When Ca₄H₆BrCl [C2/m, #12] (-3% uniaxial strain along [010]) is calculated with SevenNet-0 (machine-learned potential), the elastic strain energy is 2.498 meV per atom and the σ (uniaxial, tension positive) is -1.883 GPa. When MgIn₂ZrN₄ [Pmm2, #25] is calculated with BLYP, the effective mass of electrons is 0.12 mₑ. When YNi₂Ga [P6₃/mmc, #194] is calculated with BEEF-vdW, the atomic volume is 16.7 A^3/atom. We ran EAM (force field) on AgAuCu₄ [C2/m, #12] and found that its atomic volume is 13.9 A^3/atom. When GaBr₂I [C2/m, #12] (at 4 GPa) is calculated with HSE06+D3(BJ), the calculated minimum vertical band gap is 3.816 eV. When HfNbCrN₃ [C2/m, #12] is calculated with HSE (remark: not the ground state; doubtful: it includes the strain energy of another functional's geometry), the energy per atom referenced to the Imm2 atomic arrangement is -25.43 meV per atom. We ran HSE on Sc₃GaO [C2/c, #15] and found that its formation energy from the elements is -1.52 eV/atom. We ran rev-vdW-DF2 on Pb2Li2STeF2 [P4mm] and found that its median photon energy hν for optical transitions is 4.395 eV and its hole effective mass (harmonic mean over directions) is 0.464 mₑ. When TaCoSi [P-42m, #111] is calculated with r²SCAN+rVV10 (remark: doubtful), the refractive index at 193 nm is 1.667. When Nb4W5 [I4/mmm] is calculated with HSE, the calculated energy gap is 0.00 eV. We ran AK13 on GeAs₂O₇ [P6₃/m, #176] and found that its effective mass of electrons is 0.58 mₑ. We ran GGA-PBEsol on ordered Sn₀.₂Ge₀.₈Te [C2/m, #12] and found that its average of the 6 shortest interatomic distances from the Te site is 2.988 Å. We ran MACE-MPA-0 (machine-learned potential) on CoCuO₄ [I4₁md, #109] and found that its atomic volume is 9.5 A^3/atom. We ran MACE-MPA-0 (machine-learned potential) on Ni2Si3Ge [Pn-3m] and found that its vL (polycrystal) is 6.075 km s⁻¹, its vt (polycrystal) is 2.824 km s⁻¹ and its θD from the mean sound velocity is 391.8 K. When Cs2BaIrO4 [I-4m2] is calculated with r²SCAN (remark: not the ground state), the magnetization M is 0.00 μB/atom. We ran HSE06+D3 on C₁₆H₈Br₂As₂O₂ [P2₁/c, #14] (remark: doubtful: the cells may differ in a second way, such as a distortion that only some of them made, so their differences needn't come from the stated change) and found that its atomic volume is 12.4 A^3/atom.